ScGaP2O8 (P-4) (-1% biaxial strain in the (001) plane) was studied in r²SCAN, where its energy relative to the unstrained cell equals 0.251 meV/atom and its mean in-plane stress, positive in tension equals -0.239 GPa.